1. SiH(NMe2)3 adsorbed on bare Ir(111), adsorbed without dissociation, 0.98/nm²: vdW-DF2 (remark: at best metastable, as a reacted form is lower in r2SCAN+rVV10) length of the shortest adsorbate-to-surface H-Ir bond 1.79 Å